* Mo1 Se1 Te3 W1 in Imm2, orthorhombic: rev-vdW-DF2 (remark: doubtful) directionally averaged hole effective mass (harmonic mean) 0.590 m_0
* SiS2 in P21/c, sheet, 2 layers: PBE+D3 directionally averaged hole effective mass (harmonic mean) 1.224 m_0
* As1 Mg2 P3 Si2 in C2, monoclinic: DFT-PBEsol directionally averaged hole effective mass (harmonic mean) 0.308 m_0, Hill-averaged shear modulus G$_{H}$ 30.47 GPa, VRH-averaged elastic modulus E 80.07 GPa, maximum zone-centre phonon frequency ω$_{max}$ of the modelled cell 473.8 1/cm, mixing energy relative to MgSiP$_{2}$ and MgSiAs$_{2}$ in the I$\bar{4}$2d structure 2.137 meV atom⁻¹, Poisson's ratio (Voigt–Reuss–Hill average) 0.314
* orthorhombic GeS, 2D form, 1L: optB88-vdW (remark: doubtful) directionally averaged hole effective mass (harmonic mean) 0.815 m_0
* Cd4 S1 Se2 Te2 Zn1 in Cm, monoclinic: DFT-PBE (remark: doubtful) directionally averaged hole effective mass (harmonic mean) 0.514 m_0
* S1 Se7 Si1 Sn3 in P1, triclinic: DFT-PBEsol (remark: doubtful) directionally averaged hole effective mass (harmonic mean) 0.646 m_0
* In2GaAlO6 in R3: DFT (LDA) directionally averaged hole effective mass (harmonic mean) 1.852 m_0, mixing energy relative to In$_{3}$AlO$_{6}$ and Ga$_{3}$AlO$_{6}$ in the R3 structure 4.947 meV atom⁻¹
* 1T-HfS2 in P-3m1, sheet, 1 layer: DFT-PBE directionally averaged hole effective mass (harmonic mean) 0.253 m_0
* NaLiS3 in Cmc21: DFT-PBEsol directionally averaged hole effective mass (harmonic mean) 1.314 m_0
* Cr1 Si1 Te3 in R$\bar{3}$, rhombohedral, 2D form, 2-layer: r2SCAN+rVV10 directionally averaged hole effective mass (harmonic mean) 0.260 m_0, largest local spin magnetic moment μ$_{spin}$ 3.298 Bohr magnetons
* Ag3TaS2Te2 in Cmm2: DFT (LDA) directionally averaged hole effective mass (harmonic mean) 0.423 m_0
* Na2 Nb1 S6 Ta1 in R3, rhombohedral: DFT-PBE directionally averaged hole effective mass (harmonic mean) 0.925 m_0
* Ga4P2SbAs in I-4: DFT-PBEsol directionally averaged hole effective mass (harmonic mean) 0.122 m_0, Hill-averaged shear modulus G$_{H}$ 43.96 GPa, VRH-averaged elastic modulus E 109.3 GPa, maximum zone-centre phonon frequency ω$_{max}$ of the modelled cell 356.7 1/cm, mixing energy relative to Ga$_{2}$PAs and Ga$_{2}$PSb in the I$\bar{4}$2d structure 11.63 meV atom⁻¹, Poisson's ratio (Voigt–Reuss–Hill average) 0.243
* Sb2Sn2O7 in Fd-3m: LAK directionally averaged hole effective mass (harmonic mean) 2.680 m_0
* Al1 Ga2 In3 N6 in P31m, trigonal: DFT-PBE directionally averaged hole effective mass (harmonic mean) 0.266 m_0
* rhombohedral BN, 2D form, 5-layer: TPSS directionally averaged hole effective mass (harmonic mean) 1.111 m_0
* S5 Se3 Sn8 in Cm, monoclinic: DFT-r2SCAN directionally averaged hole effective mass (harmonic mean) 0.304 m_0
* C4 Pd1 Pt1 Rb4 in C2/m, monoclinic: DFT-PBEsol (remark: doubtful) directionally averaged hole effective mass (harmonic mean) 0.523 m_0
* Mo1 S8 W3 in R3m, rhombohedral, 2D form, 1L: DFT-PBEsol directionally averaged hole effective mass (harmonic mean) 2.293 m_0
* O12 Sr4 Ti3 Zr1 in Im$\bar{3}$m, cubic: DFT (LDA) (remark: doubtful) directionally averaged hole effective mass (harmonic mean) 1.218 m_0
* H3 Na1 O5 Se1 in Cc, monoclinic: r2SCAN+D4 (remark: doubtful) directionally averaged hole effective mass (harmonic mean) 6.061 m_0
* SnGeSi2O8 in Immm: DFT-r2SCAN directionally averaged hole effective mass (harmonic mean) 1.336 m_0, Hill-averaged shear modulus G$_{H}$ 154.1 GPa, VRH-averaged elastic modulus E 387.8 GPa, mixing energy relative to GeSiO$_{4}$ and SnSiO$_{4}$ in the Cmmm structure 24.70 meV atom⁻¹, polycrystalline shear wave velocity 5.233 km/s, Debye temperature derived from elastic moduli 825.2 K
* Al2 N6 Sc3 Y1 in Pmm2, orthorhombic: DFT-PBEsol directionally averaged hole effective mass (harmonic mean) 0.385 m_0
* Ca2ZnN2 in I4/mmm: DFT-r2SCAN directionally averaged hole effective mass (harmonic mean) 0.796 m_0